Simulation summary

Calculations on Sr2ZrHfO6 [Pmm2, No. 25] with PBE (remark: doubtful) yield a hole mass (harmonic mean over directions) of 1.536 m_e. With PBEsol, we obtain for Ca4SeTe3 [P-4m2, No. 115] a hole mass (harmonic mean over directions) of 1.097 m_e. Calculations on Sr3O2Se [P-3m1, No. 164] with WC yield a hole mass (harmonic mean over directions) of 0.595 m_e. Calculations on SnGe3O8 [Cmmm] with PBE+D3 yield a hole mass (harmonic mean over directions) of 1.357 m_e. Calculations on high quartz (silicon(IV) oxide) with rSCAN (remark: doubtful) yield a hole mass (harmonic mean over directions) of 2.774 m_e. With PBEsol, we obtain for SrCaTiSnO6 [I-4, No. 82] (-1.5% biaxial strain in the (100) plane) (remark: doubtful) a hole mass (harmonic mean over directions) of 1.971 m_e. With r2SCAN, we obtain for HfZrGe2O8 [I-4, No. 82] (remark: doubtful) a hole mass (harmonic mean over directions) of 1.446 m_e. Calculations on TaSb2VO10 [Amm2] with PBEsol yield a hole mass (harmonic mean over directions) of 2.076 m_e.